DFT results

compound & space group & case & theory & remark & surface energy σ [J/m^2] \\
\hline
MgTe & P63/mmc & (11-28) surface & r2SCAN+rVV10 & - & 0.5 \\
LiAgBi2O4 & Iba2 & (130) surface & r2SCAN+rVV10 & - & 0.7 \\
Ir$_4$OsNiTa$_3$Y$_3$Sb$_6$(100) slab & Pmm2, orthorhombic & no spin & DFT (r2SCAN) & may be polar & 1.6 \\
W$_2$ZrN$_4$(010) slab & Cc, monoclinic & - & DFT (r2SCAN) & - & 2.9 \\
Ti6O9(BO3)N & P-6 & (20-21) surface & DFT (r2SCAN) & - & 1.1 \\
SnPt$_4$Ge$_3$Te$_4$(2$\bar{1}$$\bar{1}$3) slab & R3, rhombohedral & - & r2SCAN+rVV10 & may be polar & 1.1 \\
RuSiSe & Pmn21 & (011) surface & DFT (r2SCAN) & may be polar & 1.3 \\
Th$_3$P$_4$(611) slab & I$\bar{4}$3d, cubic & - & DFT (r2SCAN) & may be polar & 1.3 \\
orthorhombic IrV(201) slab & - & - & DFT (r2SCAN) & - & 3.0 \\
Pt$_2$Mo(101) slab & Immm, orthorhombic & - & DFT (r2SCAN) & - & 2.1 \\
AlYLiB$_6$(210) slab & Pmma, orthorhombic & - & DFT (r2SCAN) & - & 1.9 \\
LiBr(11$\bar{2}$0) slab & P6$_3$/mmc, hexagonal & - & DFT (r2SCAN) & - & 0.2 \\
SnNaN(01$\bar{1}$2) slab & R3m, rhombohedral & - & r2SCAN+rVV10 & may be polar & 1.1 \\
Cs5V2Se6 & C2/m & (110) surface & DFT-PBEsol & - & 0.1 \\
Sc$_3$B$_4$S(10$\bar{1}$2) slab & P$\bar{6}$m2, hexagonal & - & DFT (r2SCAN) & - & 1.9 \\
CoGe2 & Cmce & (311) surface, no spin & DFT (r2SCAN) & - & 1.2 \\